Simulation summary

Q: What does r2SCAN+rVV10 give for CsLiMnTe2 [I-4m2, no. 119]?
A: The modulus of the Mn atomic spin moment with SO coupling is 4.32 μ_B.

Q: What does r2SCAN+rVV10 shifted to the HSE06 gap give for CsHg2AlSe4 [I222, no. 23]?
A: The refractive index at 589 nm for light polarized along a is 2.74, the RI at 589 nm (along b) is 2.51 and the RI at 589 nm (along c) is 2.25.